DFT results

Q: What does transition-state theory on HSE06-D3(BJ)//r2SCAN+rVV10 give for tetrakis(dimethylamido)hafnium adsorbed on a full inhibitor layer of (diethylamino)trimethylsilane (bound by SiMe3(NEt2) + H* → SiC3H9* + C4H11N; 2.5 per nm²) on amorphous HfO₂ with 6.7 OH per 100 Å² of surface (simulation cell cross-section 1.19 nm²) (remark: not checked against measurements; one patch of a glass that a learned potential made; with estimated vibrations)?
A: The Arrhenius desorption activation energy of the intact molecule at 250 °C is 0.89 eV, the log10(k_des/s⁻¹) for molecular desorption at 150 °C is 8.4, the log10(k_des/s⁻¹) for molecular desorption at 250 °C is 10.5 and the log10(k_des/s⁻¹) for molecular desorption at 350 °C is 11.8.

Q: What does LAK on r2SCAN geometries give for Sn-doped GaAs (F-43m, 3.4×10²⁰ cm⁻³, 1.56% of Ga sites substituted) (periodic dopants in the neutral charge state, lattice vectors of the r2SCAN-relaxed undoped host, spin-orbit effects omitted) (remark: not checked against measurements)?
A: The M_rms·V_cell for dopant scattering of electrons (q = 0.96 Å⁻¹, states 0.43 eV from Ec) is 82 eV Å³.

Q: What does ωB97M-V without VV10//ωB97X-D3(BJ) give for gaseous Ga(OH2) (name: aquagallium) (remark: not checked against measurements)?
A: The static isotropic electronic polarizability α_iso is 11.5 Å³.

Task: estimate the r2SCAN-D4//ωB97X-D3(BJ) result for I⁺ fragment ion production via e⁻ + PO₂I → PO₂ + I⁺ + 2e⁻ in the gas phase (remark: not checked against measurements).
Answer: Eth (thermochemical, 0 K) 12.56 eV

Q: What does DFT-r2SCAN give for an O atom (bonded to 2 In and 1 Ga; 3.04 Å from the defect) at interstitial H (charge +1; as a hydroxyl; nearest metals Ga at 2.4 Å, In at 2.6 Å, In at 2.7 Å, In at 2.9 Å and In at 3.0 Å) in amorphous multicomponent oxide with In, Ga and Zn cations in a mole ratio of 1:2:1 (remark: such values missed their lab check; a learned potential made the glass)?
A: The oxygen-17 quadrupolar coupling C_Q is 4.03 MHz and the quadrupole asymmetry parameter η is 0.44.

Task: estimate the DFT-r2SCAN result for a Ga atom (bonded to 4 O at 1.78 to 1.90 Å) in amorphous multicomponent oxide with In, Ga and Zn cations in a mole ratio of 2:1:2 (pristine, quenched model 2) (remark: such values missed their lab check; a learned potential made the glass).
Answer: ⁷¹Ga quadrupolar coupling constant C_Q -23.4 MHz and quadrupole asymmetry parameter η 0.61

Task: estimate the r2SCAN+rVV10//rev-vdW-DF2 result for the reaction Al(C2H5)2(Cp)* → Al(C2H5)2* + (Cp)* on Al-terminated θ-CuAl2(001) (remark: this method puts whole depositions too far uphill).
Answer: reaction energy at infinite separation of the adsorbed species -0.22 eV

Task: estimate the r2SCAN ΔSCF on r2SCAN+rVV10 geometries result for an N atom (in C2H6N; bonded to 2 C, and to 2 Cu of the surface) of the adsorbed product of the step SiMe3* → SiMe2* + Me* (earlier: SiMe3(NMe2) dissociates at its bond to NMe2) on adsorbate-free Cu (111) facet (coverage 1.14 × 10¹⁴ cm⁻²) (remark: its lab check passed, but had no case like this; the product may have lower forms).
Answer: N 1s binding energy (referenced to the Fermi level, calibrated to one measured line) 397.67 eV